crystal, symmetry, theory, B0 [GPa]
TlSnBr3, R-3, rVV10, 14
hexagonal SrZnOTe, No. 186, DFT-PBEsol, 52
rhombohedral ScPt2Ga4, No. 166, DFT-PBEsol, 136
rhombohedral TaWMoP3, No. 146, DFT-PBEsol, 235
rhombohedral YInSSe, No. 160, PET-OMat-S (machine-learned potential), 27
trigonal Cd2HgZnTe4, No. 156, HISS, 45
orthorhombic TaNbRh2In, No. 63, PET-OMat-S (machine-learned potential), 144
triclinic MgZnHg2O4, No. 2, AM05, 97
Na2BaS2, P-3m1, PET-MAD-S 1.6 (machine-learned potential), 38
CaZnAgSi2, I-4m2, PET-OMAD-S (machine-learned potential), 81
tetragonal ZrIr2In, No. 123, hybrid DFT (HSE06), 215
cubic ScZnIn, No. 216, hybrid DFT (HSE06), 71